## Ti<sub>4</sub>AgAl<sub>3</sub> [No. 139]
r2SCAN results
density: 4.880 g/cm³
mean distance to the nearest neighbour: 2.777 Å
lattice constant a: 3.928 Å
lattice constant c: 16.78 Å
mean distance from the Ti site to its 8 nearest neighbours: 2.793 Å

## TaTiN [No. 129]
HSE06 results
energy of formation: -0.85 eV per atom

## F (fluorine) [No. 64], under 2 GPa
HSE06+D3 results
lowest optical phonon at the zone centre (negative if imaginary): 27.69 cm⁻¹

## In<sub>3</sub>GaTe<sub>2</sub>SeS [No. 8], [001]–[010] shear strain: +6.75%
rVV10 results
energy relative to the unstrained cell: 9.027 meV/atom
shear stress: 1.318 GPa

## Li<sub>2</sub>O (lithia) [No. 136]
HSE06+BSE results
binding energy of the lowest direct exciton: 0.712 eV
energy of the lowest bright exciton: 4.498 eV
refractive index at 589 nm with excitons: 1.887
measured: Li2O (antifluorite (C1), Fm-3m): refractive index = 1.644 (at 589 nm)

## BaZrN2 [P4/nmm]
BLYP results
volume: 19.2 Å³ per atom

## NaLaHf<sub>2</sub>O<sub>6</sub> [No. 146]
HSE06 results
theoretical band gap: 5.84 eV

## VCoSi [No. 186]
RPA@r2SCAN results
energy of formation: -0.43 eV per atom